At the rev-vdW-DF2 level, Al(Me-amd)(C$_2$H$_5$)$_2$(ads) → Al(C$_2$H$_5$)$_2$(ads) + Me-amd(ads) on RuAl(110) (Al/Ru-terminated) (Me-amd: N,N'-dimethylacetamidinate) (remark: this method missed its lab check) shows a forward activation barrier from the adsorbed reactant of 0.24 eV and a transition-state energy relative to the gas-phase reactant of -2.14 eV.
At the PW6B95-D3(BJ)//ωB97X-D3(BJ) level, the gas-phase ligand-exchange reaction TaH$_3$Br$_2$ + BH$_3$ → TaH$_4$Br + BH$_2$Br (remark: not checked against measurements) shows a ΔH$_{rxn}$ at 298 K of 116.4 kJ mol⁻¹.
At the PBEsol ΔSCF on r2SCAN+rVV10 geometries level, a surface Zr atom (bonded to 6 O and H; 0.9 Å below the adsorbate-free surface's top heavy atom) beside intact adsorbed SiH2(NEt2)2 on clean m-ZrO$_2$($\bar{1}$11) (areal coverage of 0.75 per square nanometer) (remark: its lab check passed, but had no case like this; its calibration, in a metal, may not carry over; less sure for a transition metal in a compound) shows a BE(Zr 3d5/2) relative to E$_{vac}$ of the surface prior to adsorption (single-line experimental calibration) of 186.11 eV.
According to GGA-PBEsol, the band of the skeletal bend at CH bonded to two C (mixed with the C-C stretch of CH bonded to two C; the highest in wavenumber of 3 such; 2 modes per cell) at the reacting site after the step N-H* + SiPh(OMe)3 → N-SiPh(OMe)2* + MeOH on β-Si$_3$N$_4$(0001) (NH$_2$: 6.0 nm⁻², NH: 6.0 nm⁻²) (1.5 nm² surface cell) (remark: not checked against measurements; the product may have lower forms; rough, from few k-points) has an IR intensity per cell summed over both in-plane directions of 4.8 km/mol.